Computed values

Task: estimate the PBEsol result for a neutral Pd vacancy in PdTe2 [P-3m1] (27-atom cell).
Answer: average displacement of first-nearest-neighbor atoms away from the defect site 0.163 angstrom and largest displacement of a host atom 0.163 angstrom

Q: What does r²SCAN give for a neutral Al-on-P antisite in wurtzite AlP [P63mc] (36-atom cell)?
A: The average displacement of first-nearest-neighbor atoms away from the defect site is 0.170 angstrom and the largest displacement of a host atom is 0.195 angstrom.

Q: What does PBE give for a neutral missing Al atom (V_Al) (site 2 of 3) in Ga3Al5Au4 [No. 215] (24-atom cell)?
A: The average displacement of first-nearest-neighbor atoms away from the defect site is 0.054 angstrom and the largest displacement of a host atom is 0.060 angstrom.

Q: What does PBEsol give for neutral Ga on the Zn site (Ga_Zn) in ZnInGaO4 (indium gallium zinc oxide) [No. 160] (28-atom cell)?
A: The average displacement of first-nearest-neighbor atoms away from the defect site is -0.094 angstrom and the largest displacement of a host atom is 0.098 angstrom.

Task: estimate the PBEsol result for neutral As on the Al site (As_Al) (next to 1 As and 3 P) in Al3P2As [No. 156] (under -1.2% of biaxial strain in the (0001) plane ({111} on the underlying cubic axes), 24-atom cell).
Answer: average displacement of first-nearest-neighbor atoms away from the defect site 0.106 angstrom and largest displacement of a host atom 0.124 angstrom

Task: estimate the PBEsol result for a neutral missing W atom (V_W) in Ti3WC4 [No. 166] (32-atom cell).
Answer: average displacement of first-nearest-neighbor atoms away from the defect site 0.022 angstrom and largest displacement of a host atom 0.053 angstrom

Task: estimate the PBE result for a neutral missing N atom (V_N) (next to 5 Hf and 1 Zr) in Zr2Hf3N5 [No. 12] (30-atom cell).
Answer: average displacement of first-nearest-neighbor atoms away from the defect site 0.041 angstrom and largest displacement of a host atom 0.054 angstrom

Q: What does PBEsol give for neutral Co on the Hf site (Co_Hf) in HfCo2Si2 [No. 139] (25-atom cell)?
A: The average displacement of first-nearest-neighbor atoms away from the defect site is 0.000 angstrom and the largest displacement of a host atom is 0.053 angstrom.

Q: What does PBE give for neutral Se on the Pb site (Se_Pb) in B1 lead selenide (32-atom cell)?
A: The average displacement of first-nearest-neighbor atoms away from the defect site is -0.055 angstrom and the largest displacement of a host atom is 0.055 angstrom.

Task: estimate the r²SCAN+D3(BJ) result for a neutral missing Se atom (V_Se) (site 3 of 3) in In4Se3S [No. 156] (32-atom cell).
Answer: average displacement of first-nearest-neighbor atoms away from the defect site -0.248 angstrom and largest displacement of a host atom 0.253 angstrom

Q: What does LDA give for a neutral N vacancy (next to 6 Ti) in WTi3N4 [P-3m1] (32-atom cell)?
A: The average displacement of first-nearest-neighbor atoms away from the defect site is 0.041 angstrom and the largest displacement of a host atom is 0.046 angstrom.

Q: What does r²SCAN give for neutral In on the Ga site (In_Ga) (site 2 of 3) in Ga3InCu4O8 [No. 10] (32-atom cell)?
A: The average displacement of first-nearest-neighbor atoms away from the defect site is 0.127 angstrom and the largest displacement of a host atom is 0.146 angstrom.

Q: What does r²SCAN give for a neutral missing Hf atom (V_Hf) in Ti2HfN3 [No. 139] (30-atom cell)?
A: The average displacement of first-nearest-neighbor atoms away from the defect site is 0.093 angstrom and the largest displacement of a host atom is 0.139 angstrom.

Task: estimate the PBE result for a neutral missing La atom (V_La) (6-fold site) in Ti3La4O12 [No. 148] (38-atom cell).
Answer: average displacement of first-nearest-neighbor atoms away from the defect site 0.227 angstrom and largest displacement of a host atom 0.392 angstrom

Q: What does PBE give for neutral Mg on the Sn site (Mg_Sn) (site 1 of 2) in Sn2CdMgO6 [No. 146] (40-atom cell)?
A: The average displacement of first-nearest-neighbor atoms away from the defect site is 0.019 angstrom and the largest displacement of a host atom is 0.103 angstrom.

Q: What does PBE give for neutral Li on the P site (Li_P) in VLi5P2O9 [No. 140] (34-atom cell)?
A: The average displacement of first-nearest-neighbor atoms away from the defect site is 0.119 angstrom and the largest displacement of a host atom is 0.629 angstrom.

Q: What does PBEsol give for a neutral monovacancy (V_Pt) in Pt (platinum) (27-atom cell)?
A: The average displacement of first-nearest-neighbor atoms away from the defect site is -0.059 angstrom and the largest displacement of a host atom is 0.059 angstrom.

Task: estimate the PBE result for a neutral Si vacancy (site 4 of 5) in Ge3Si5 [P3m1] (32-atom cell).
Answer: average displacement of first-nearest-neighbor atoms away from the defect site -0.088 angstrom and largest displacement of a host atom 0.240 angstrom

Task: estimate the r²SCAN result for a neutral missing Mo atom (V_Mo) (site 1 of 2) in MoN (molybdenum mononitride) [No. 194] (32-atom cell).
Answer: average displacement of first-nearest-neighbor atoms away from the defect site 0.045 angstrom and largest displacement of a host atom 0.192 angstrom

Task: estimate the r²SCAN result for a neutral missing Zn atom (V_Zn) in ZnSnAs2 (zinc tin arsenide) [No. 160] (28-atom cell).
Answer: average displacement of first-nearest-neighbor atoms away from the defect site -0.177 angstrom and largest displacement of a host atom 0.181 angstrom

Q: What does PBE give for a neutral missing Ga atom (V_Ga) in Al2GaInO6 [No. 146] (40-atom cell)?
A: The average displacement of first-nearest-neighbor atoms away from the defect site is 0.197 angstrom and the largest displacement of a host atom is 0.455 angstrom.

Q: What does PBE give for a neutral missing O atom (V_O) (next to 1 Al and 3 Mg) in AlInMgO4 [No. 160] (28-atom cell)?
A: The average displacement of first-nearest-neighbor atoms away from the defect site is -0.013 angstrom and the largest displacement of a host atom is 0.071 angstrom.

Task: estimate the r²SCAN result for neutral Hf on the Ta site (Hf_Ta) in Ta3HfC4 [No. 221] (32-atom cell).
Answer: average displacement of first-nearest-neighbor atoms away from the defect site 0.023 angstrom and largest displacement of a host atom 0.025 angstrom

Task: estimate the r²SCAN result for a neutral Zn-on-Mg antisite (site 1 of 2) in Mg2Zn3O5 [Cm] (30-atom cell).
Answer: average displacement of first-nearest-neighbor atoms away from the defect site 0.017 angstrom and largest displacement of a host atom 0.023 angstrom

Task: estimate the PBEsol result for a neutral missing P atom (V_P) in Al2In2N3P [No. 8] (32-atom cell).
Answer: average displacement of first-nearest-neighbor atoms away from the defect site -0.149 angstrom and largest displacement of a host atom 0.439 angstrom

Task: estimate the r²SCAN result for a neutral O vacancy (site 1 of 3) in GeSi3O8 [Cmmm] (24-atom cell).
Answer: average displacement of first-nearest-neighbor atoms away from the defect site -0.062 angstrom and largest displacement of a host atom 0.401 angstrom

Q: What does r²SCAN give for a neutral missing Ir atom (V_Ir) in IrLaSi3 [No. 107] (25-atom cell)?
A: The average displacement of first-nearest-neighbor atoms away from the defect site is -0.008 angstrom and the largest displacement of a host atom is 0.262 angstrom.

Q: What does PBEsol give for a neutral Hf vacancy in ZrHfN2 [P4/mmm] (32-atom cell)?
A: The average displacement of first-nearest-neighbor atoms away from the defect site is 0.072 angstrom and the largest displacement of a host atom is 0.080 angstrom.

Task: estimate the r²SCAN+rVV10 result for a neutral missing Se atom (Va_Se) (site 2 of 4) in CrVP2Se8 [No. 1] (36-atom cell).
Answer: average displacement of first-nearest-neighbor atoms away from the defect site 0.004 angstrom and largest displacement of a host atom 0.316 angstrom

Q: What does r²SCAN give for neutral Pd on the Ge site (Pd_Ge) in Heusler Pd2LiGe (32-atom cell)?
A: The average displacement of first-nearest-neighbor atoms away from the defect site is 0.122 angstrom and the largest displacement of a host atom is 0.122 angstrom.

Q: What does PBEsol give for a neutral missing Ge atom (V_Ge) (site 1 of 5) in Ge5Si7 [No. 156] (36-atom cell)?
A: The average displacement of first-nearest-neighbor atoms away from the defect site is -0.417 angstrom and the largest displacement of a host atom is 0.464 angstrom.

Q: What does r²SCAN give for a neutral missing O atom (V_O) in wurtzite magnesium oxide (48-atom cell)?
A: The average displacement of first-nearest-neighbor atoms away from the defect site is 0.005 angstrom and the largest displacement of a host atom is 0.033 angstrom.